We ran PBE on scheelite-type CsReO4 (no spin) and found that its E_f is -1.96 eV/atom. As measured, CsReO4 (Pnma) has a formation enthalpy of -1076 kJ/mol (298 K).

When Sb2S3 in P21/m is calculated with r2SCAN+rVV10, the E_f is -0.28 eV/atom. Experimentally, Sb2S3 (amorphous, orange) has a formation enthalpy of -147.3 kJ/mol (298 K).

We ran r2SCAN+rVV10 on Li2PbF6 in R-3 and found that its E_f is -2.57 eV/atom.

When NaMnFeO3 in C222 is calculated with r2SCAN+U, the E_f is -1.81 eV/atom.